With r2SCAN+rVV10, we obtain for the bcc Li(110)/hexagonal Ti3Se4(10-10) interface an interfacial work of separation of 1.57 J m⁻², a shortest interatomic distance across the interface of 2.51 Å and a contact potential difference Φ(Li) − Φ(Ti3Se4) of -1.43 eV. Calculations on Pm-3m MgPd(110) on P-6m2 WC(11-20), fit 4 with r2SCAN+rVV10 yield an interfacial work of separation of 2.97 J m⁻², a shortest interatomic distance across the interface of 2.06 Å and a contact potential difference Φ(MgPd) − Φ(WC) of -0.623 eV.